Simulation summary

When Mo (P63/mmc) is calculated with PBEsol, the density of states at the Fermi level is 1.259 states/eV per atom and the avg. Fermi velocity v_F is 5.399 10⁵ m/s.

We ran PBEsol on Zr3Co3Ge2Si (P-6) and found that its density of states at the Fermi level is 0.754 states/eV per atom, its DOS spin polarization near E_F is -2.90 % and its max. atomic spin moment m_s is 0.162 Bohr magnetons.

When SrNbO3 (Pm-3m) (on the lattice of SrTiO3) is calculated with PBE, the density of states at the Fermi level is 0.206 states/eV per atom.

We ran r²SCAN on cubic manganese monotelluride (MnTe) (Fm-3m) ((111) biaxial strain, ε_∥ = +1.5%, ε_⊥ = 0) (remark: not the ground state) and found that its density of states at the Fermi level is 0.350 states/eV per atom, its avg. Fermi velocity v_F is 6.078 10⁵ m/s, its DOS spin polarization near E_F is 21.46 % and its max. atomic spin moment m_s is 4.434 Bohr magnetons. Experiment gives unstrained MnTe (NiAs type, P63/mmc) an ordered moment of 5 μB (for Mn).

When tetragonal Zr2CN (P4/mmm) is calculated with LDA, the density of states at the Fermi level is 0.242 states/eV per atom and the avg. Fermi velocity v_F is 8.062 10⁵ m/s.

We ran r²SCAN on hexagonal MoTaS2Se2 (P-6m2) and found that its density of states at the Fermi level is 0.429 states/eV per atom.

When α-Sn (Fd-3m) (at 4 GPa) is calculated with PBE, the density of states at the Fermi level is 0.036 states/eV per atom.

When Pr2CdTiO6 (Fm-3m) (on the lattice of Pr2CoTiO6) is calculated with PBEsol+U (remark: doubtful: the run may have ended in a false, metastable or unconverged electronic or spin state), the density of states at the Fermi level is 3.060 states/eV per atom, the DOS spin polarization near E_F is -1.21 % and the max. atomic spin moment m_s is 0.865 Bohr magnetons.

We ran PBE on hexagonal IrPd3 (P-6m2) (6 GPa) and found that its density of states at the Fermi level is 1.717 states/eV per atom.

When trigonal TaNbC (P3m1) (-3% equibiaxial strain in (11-20)) is calculated with PBE, the density of states at the Fermi level is 0.284 states/eV per atom, the total energy per atom referenced to zero strain is 41.82 meV atom⁻¹ and the average of the two in-plane principal stresses (tension taken as positive) is -16.48 GPa.

We ran PBE on hexagonal W3Co3Ge2Si (P-6) and found that its density of states at the Fermi level is 0.963 states/eV per atom.

When cubic tetramanganese nitride (Mn4N) (Pm-3m) ((111) biaxial strain, ε_∥ = +2.4%, ε_⊥ = 0) is calculated with PBEsol (remark: doubtful), the density of states at the Fermi level is 1.138 states/eV per atom, the DOS spin polarization near E_F is 60.41 %, the max. atomic spin moment m_s is 3.199 Bohr magnetons, the total energy per atom referenced to zero strain is 20.36 meV atom⁻¹ and the average of the two in-plane principal stresses (tension taken as positive) is 12.55 GPa. As measured, unstrained Mn4N (Pm-3m) has an ordered moment of 3.8 μB (for Mn, 1a site).